DFT results

Calculations on Ga₃AsSe₃ (Cm) with r²SCAN+rVV10 yield a Ga 4s electron count per atom (filled states) of 1.0, a band center ε_4s − E_VBM of occupied Ga states of -7.61 eV, a Ga 4p electron count per atom (filled states) of 1.8, an As 4s electron count per atom (filled states) of 1.4, a band center ε_4s − E_VBM of occupied As states of -11.35 eV and an As 4p electron count per atom (filled states) of 3.7.
With r²SCAN+U, we obtain for NaCuPd₂F₈ (C2/m) a Cu 3d electron count per atom (filled states) of 9.1, a band center ε_3d − E_VBM of occupied Cu states of -4.30 eV, a Pd 4d electron count per atom (filled states) of 8.1, a band center ε_4d − E_VBM of occupied Pd states of -2.34 eV, a F 2p electron count per atom (filled states) of 5.6 and a band center ε_2p − E_VBM of occupied F states of -4.42 eV.
Calculations on Ti4TaZn5 (P4/mmm) with DFT (r2SCAN) yield a density of states at the Fermi energy including spin-orbit interaction of 0.48 per eV per atom and a SOC-corrected cohesive energy of 3.56 eV atom⁻¹.
Calculations on Rb2PtPo2 (Immm) with r²SCAN+rVV10 shifted to the HSE06 gap yield a computed energy difference ΔE (absorption onset minus band gap) of 0.92 eV, an energy at which direct absorption first reaches 10 per micrometre of 2.20 eV, an α at 589 nm (direct transitions only) of 2.2 per μm and a maximum theoretical PV efficiency for a 0.5-micrometer-thick absorber (direct absorption only) of 10.4 %.
With DFT (r2SCAN), we obtain for Ca₂Ni₇AlP₃ (I4̄m2) a Fermi-level DOS projected onto Ca 3d orbitals (per eV per Ca atom) of 0.16, a Fermi-level DOS projected onto Ni 3d orbitals (per eV per Ni atom) of 0.60, a Fermi-level DOS projected onto Al 3p orbitals (per eV per Al atom) of 0.25 and a Fermi-level DOS projected onto P 3p orbitals (per eV per P atom) of 0.33.
Calculations on PbCrSeO₆ (C2) with DFT (r2SCAN) yield a hole effective mass at 20° from the c* axis of 2.6 m_e, a hole mass along the b-axis of 6.0 m_e and an effective mass of holes at 20° to the a-axis of 12 m_e.
With DFT (r2SCAN), we obtain for Sr₃GeO₅ (P4/ncc) an average Bader volume of Sr of 16.9 Å3, an average Bader volume of Ge of 8.0 Å3 and an average Bader volume of O of 16.1 Å3.
Calculations on β-HfNBr (R-3m) with r²SCAN+rVV10 yield an electron effective mass for density of states calculations of 3.0 m_e, an effective DOS N_c (T = 300 K) of 1.3e+20 cm^-3, an energy offset of the second conduction band from the first of 1.26 eV, a m_h* of 1.0 m_e, a density of states effective mass of holes of 1.4 m_e and a 300 K effective density of valence-band states N_V of 4.1e+19 cm^-3.
With r²SCAN+rVV10, we obtain for CsNaAl₂Br₈ (R3̄) a mean atoms-in-molecules (AIM) charge on Cs of 0.87 e, a mean atoms-in-molecules (AIM) charge on Na of 0.88 e, a mean atoms-in-molecules (AIM) charge on Al of 2.36 e and a mean atoms-in-molecules (AIM) charge on Br of -0.81 e.
With DFT (r2SCAN), we obtain for Ac₃Pa₂N₅S₂ (I4/mmm) an enthalpy of formation of -1.97 eV atom⁻¹.
Calculations on niobium dioxyfluoride (NbO₂F) (Cc) with DFT (r2SCAN) yield an electron effective mass along the c axis of 0.43 m_e and an electron effective mass m_e* along the b direction of 0.73 m_e.
With r²SCAN+U, we obtain for MgV₃(SO₄)₆ (P1) a V 3d electron count per atom (filled states) of 3.0, a band center ε_3d − E_VBM of occupied V states of -2.82 eV, a S 3p electron count per atom (filled states) of 1.2, a band center ε_3p − E_VBM of occupied S states of -7.51 eV, an O 2p electron count per atom (filled states) of 4.9 and a band center ε_2p − E_VBM of occupied O states of -4.25 eV.
With DFT (r2SCAN), we obtain for Cs3In2F9 (P-3m1) an electron effective mass in the ab plane of 0.52 m_e and an electron effective mass along the c axis of 1.1 m_e.
Calculations on Au₆ZnAl (P6̄m2) with DFT (r2SCAN) yield an enthalpy of formation of -0.16 eV atom⁻¹.
With r²SCAN+rVV10, we obtain for Rb₂TmYSe₄ (P2/m) an average volume per atom of 29.7 Å3/atom.
With r²SCAN+U, we obtain for NaCrTi₂O₆ (C2/c) a mean atoms-in-molecules (AIM) charge on Na of 0.90 e, a mean atoms-in-molecules (AIM) charge on Cr of 1.89 e, a mean atoms-in-molecules (AIM) charge on Ti of 2.32 e and a mean atoms-in-molecules (AIM) charge on O of -1.24 e.